DFT results

| crystal | space group | system | experiment | method | remark | result |
|---|---|---|---|---|---|---|
| CsScMnI6 | P312 | +1.5% biaxial strain in the (0001) plane | - | WC | - | net spin moment 0.6 μB/atom |
| Cs4IrS4 | C2/m | -1.5% uniaxial strain along [100] | - | PET-OMat-S+D3(BJ) (machine-learned potential) | not the ground state | volume 35 Å³ per atom |
| Ni4In3 | #139 | - | - | MACE-MPA-0 (machine-learned potential) | doubtful: it relaxed to a cell whose proportions differ from the given one's by over 8% | Voigt–Reuss–Hill shear modulus 18.89 GPa; aggregate Young's modulus Y (VRH) 53.28 GPa; single-crystal elastic constant C11 108.2 GPa; single-crystal elastic constant C12 101.8 GPa; single-crystal elastic constant C13 91.53 GPa; single-crystal elastic constant C33 106.0 GPa |
| Zr3PdNi3As4 | #6 | - | - | HSE06 | doubtful: it includes the strain energy of another functional's geometry | heat of formation -1.0 eV per atom |
| Sr2LuSbO6 | #12 | - | - | PBEsol | - | calculated min. direct gap 3.740 eV |
| Cs2ThCl6 | #225 | - | - | PBEsol0 | - | calculated bandgap 7.2 eV |
| KCaHgSb | P-43m | on the lattice of KBaHgSb | - | PBEsol | doubtful | hole effective mass (harmonic mean over directions) 0.476 m_0 |
| SrAlB2O6 | #148 | constrained to the SrInB2O6 lattice | - | PBEsol | doubtful | density of electronic states g(E) within roughly 0.2 eV on either side of the Fermi level 0.611 states/eV per atom |
| CuAg3Cd2Ge2S4Se4 | #5 | - | - | PET-MAD-S 1.6 (machine-learned potential) | - | heat of formation -0.4 eV per atom |
| AgSbTe2 | Amm2 | on the lattice of AuSbTe2 | - | mBEEF | - | density of electronic states g(E) within roughly 0.2 eV on either side of the Fermi level 0.423 states/eV per atom; average band velocity magnitude at E_F 6.796 10⁵ m/s |
| C4H6Se4 | #14 | - | - | rVV10 | - | heat of formation 0.1 eV per atom |
| MgLi2PbS4 | #121 | - | - | HSE06 | - | volume 23 Å³ per atom |
| LaNiO6Br | #149 | constrained to the LaNiO6I lattice | - | LDA+U | - | largest on-site spin moment 1.757 μB |
| In2MnSn2S6 | C2/m | - | - | PBEsol | - | volume 22 Å³ per atom |
| Y4C3 | #220 | - | - | HSE06 | - | heat of formation -0.4 eV per atom |
| MoPt | Pmma | +1% uniaxial strain along [100], other dimensions held | - | r2SCAN | - | mean nearest-neighbour (NN) spacing 2.729 Å; shortest bond length from Pt to its first coordination sphere 2.729 Å; maximum first-shell Pt–neighbour separation r_max 2.830 Å |
| LuNbSe4 | #15 | - | - | SevenNet-0 (machine-learned potential) | - | volume 24 Å³ per atom |
| VSnO4 | #109 | parallel spin alignment | - | PBEsol | - | volume 11 Å³ per atom |
| MnFe2Zn | #123 | - | - | HSE06 | - | net spin moment 1.2 μB/atom |
| Ti4MoGa | #124 | - | - | vdW-DF-cx | - | density of electronic states g(E) within roughly 0.4 eV on either side of the Fermi level 1.281 states/eV per atom |
| InGaTe2 | I4/mcm | - | - | LDA | doubtful: it includes the strain energy of another functional's geometry | heat of formation -0.3 eV per atom |
| BaSrCu3O5 | C2/m | C2/m order with 80% unlike pairs | - | r²SCAN-L | doubtful: it includes the strain energy of another functional's geometry | heat of formation -1.6 eV per atom |
| Sc2AuTl | #123 | - | - | HSE06 | - | calculated bandgap 0.0 eV |
| SrSbAsO6 | #149 | - | - | DD-RSH-CAM | - | calculated min. direct gap 6.987 eV; median energy of optical excitations 13.93 eV |
| RbMgCuTe2 | I-4m2 | +3% uniaxial strain along [110], other dimensions held | - | PBEsol | - | calculated bandgap 1.5 eV |
| Ba3ZnSe4 | R-3c | +1.6% uniaxial strain along [0001], other dimensions held | - | B1WC | - | calculated min. direct gap 2.732 eV; median energy of optical excitations 6.423 eV |
| PdIn | #63 | - | PdIn (B2, Pm-3m): band gap = 0 eV (a metal, no gap) | vdW-DF3-opt2 | - | calculated bandgap 0.0 eV |
| La4Cu4O4SSe3 | P4mm | -0.8% uniaxial strain along [110] | - | GW (G0W0 from HSE06) | - | calculated min. direct gap 2.822 eV |
| CuCrO2 | #194 | under biaxial strain of +1.5% in the (0001) plane | unstrained CuCrO2 (R-3m): band gap = 3.2 eV | HSE06 | - | calculated bandgap 3.0 eV |
| AgC2Se2O6F6 | #2 | - | - | PBEsol+D3(BJ) | - | density of electronic states g(E) within roughly 0.4 eV on either side of the Fermi level 0.161 states/eV per atom |
| Ti5TeS3 | #8 | - | - | PET-MAD-S 1.6 (machine-learned potential) | without LO-TO splitting | ω_max(Γ) 370 cm-1 |
| CoNi2Pd3 | R32 | - | - | PBEsol | - | net spin moment 0.7 μB/atom |